Calculations on the reaction Rh(C2H4)2(acac)* → Rh(CH3C(O)CHC(CH2)O)(C2H4)2* + H* on Rh(100) (acac: acetylacetonate) with harmonic transition-state theory on rev-vdW-DF2 (remark: this method missed its lab check on barriers) yield a log10(k_1/s⁻¹), forward step, T = 200 °C of 8.1, a log10(k_1/s⁻¹), forward step, T = 300 °C of 8.9, a log10(k_1/s⁻¹), forward step, T = 400 °C of 9.5, a log10 of the reverse rate coefficient in s⁻¹ per surface site at 300 °C, for unit coverages of the reacting species of 2.0 and a log₁₀ of the surface reaction probability per collision from the gas phase at 300 °C of 0.0. With harmonic transition-state theory on r²SCAN+rVV10//rev-vdW-DF2, we obtain for the reaction Ru(acac)2(CO)2* → Ru(acac)2(CO)* + CO* on Ru(0001) precovered with 12.6 Si per nm² (1.59 nm² cell, acac: acetylacetonate) (remark: the same calculation in rev-vdW-DF2 missed its lab check on clean surfaces' barriers; the surface itself rearranges; an adsorbed state may be short-lived; the layer has a lower arrangement that the search missed; the search may have missed a lower arrangement of the layer; DFT didn't follow the whole path; may be too fast, as any rise to the separated fragments isn't counted) a log10(k_1/s⁻¹), forward step, T = 200 °C of 0.3, a log10(k_1/s⁻¹), forward step, T = 300 °C of 2.3 and a log10(k_1/s⁻¹), forward step, T = 400 °C of 3.7. With harmonic transition-state theory on rev-vdW-DF2, we obtain for the reaction IrCp(CO)2* → Ir(CO)2* + (Cp)* on Ir(211) precovered with 5.5 H per nm² (simulation cell of 1.82 nm² in the surface plane) (remark: this method missed its lab check on clean surfaces' barriers; an adsorbate's ring lies on the surface, and has nearly left its metal; the saddle is mainly another motion than the bond's breaking; may be too fast, as any rise to the separated fragments isn't counted) a log10(k_1/s⁻¹), forward step, T = 200 °C of 11.2, a log10(k_1/s⁻¹), forward step, T = 300 °C of 11.5 and a log10(k_1/s⁻¹), forward step, T = 400 °C of 11.8.